DFT results

Within MACE-MPA-0 (machine-learned potential), TiOsSb (P31m) (remark: without LO-TO splitting) is found to have a highest zone-center phonon of 241 cm-1.
Within MACE-MPA-0 (machine-learned potential), MnInSr2O5F (#47) (remark: not the ground state; without LO-TO splitting) is found to have a highest zone-center phonon of 757 cm-1.